DFT-PBEsol predicts that SnMgPbS3 (P3m1, no. 156) has a G_VRH of 32.51 GPa, an E_Hill of 83.61 GPa, an elastic stiffness constant C11 of 100.9 GPa, an elastic stiffness constant C12 of 41.11 GPa, an elastic stiffness constant C13 of 50.18 GPa and an elastic stiffness constant C33 of 102.2 GPa. PET-OMAD-S (machine-learned potential) predicts that Hf2PbBaO6 (Imm2, no. 44) has a G_VRH of 75.77 GPa, an E_Hill of 192.8 GPa, a Poisson's ratio (Hill) of 0.272, a longitudinal wave speed cL in a polycrystal of 5.097 km s⁻¹, an isotropic aggregate VS of 2.851 km s⁻¹ and a ΘD (elastic) of 390.1 K.